Calculated properties

Mg2Au4Sn (C2/m, No. 12), neutral missing Au atom (next to 8 Au and 6 Mg), 42-atom cell | DFT-r2SCAN | density of states within about 0.4 eV of the Fermi energy 0.281 states/eV per atom
Sc2Au2Zn3 (C2/m), neutral Sc vacancy, 28-atom cell, from the pure elements | DFT-HSE06 (remark: doubtful: it includes the strain energy of another functional's geometry) | ΔE_f 2.8 eV
Sc2GaAlN4(010) slab (C2/m, No. 12), 7.7 Å film | DFT-HSE06 | theoretical minimum direct band gap 2.134 eV
Ti8In (I4/mmm, No. 139) | vdW-DF-C09 | density of states within about 0.2 eV of the Fermi energy 1.226 states/eV per atom
MgGa3 (I4/mmm) | r2SCAN-L | density of states within about 0.4 eV of the Fermi energy 0.348 states/eV per atom
Nb2S (C2/m, No. 12), Cl substituting for S (site 1 of 2), 1 in 12 | DFT-r2SCAN | lattice constant a 13.76 Å | b-axis length 3.364 Å | unit cell dimension c 9.177 Å | ⟨d⟩ from the doped site to its 6 NNs 2.670 Å | per-atom volume change ΔV/V_0 0.190 %
RhPt3(100) slab (I4/mmm, No. 139), 5.8 Å film | DFT-PBEsol | work function 5.6 eV
HfSnS2Te2 (P3m1, No. 156) | DFT (LDA) | density of states within about 0.4 eV of the Fermi energy 0.303 states/eV per atom
NaGaO2, thin (010)-oriented layer, about 7 Å thick, with Ag for the outermost Na | DFT-HSE06 | ionisation energy 6.9 eV
NiAgCu2(11-20) slab (R3m, No. 160), 6.6 Å film | DFT-r2SCAN | density of states within about 0.2 eV of the Fermi energy 0.497 states/eV per atom | spin polarization near E_F -39.54 % | largest atomic spin magnetic moment 0.895 μ_B
Mg3V2O8 (R-3m, No. 166), Sn substituting for vanadium, 1 in 4 | DFT-PBEsol | energy of substitution 5.9 eV
Ti2MoAu(110) slab (P4/mmm, No. 123), 4.5 Å film | mBEEF | work function 4.3 eV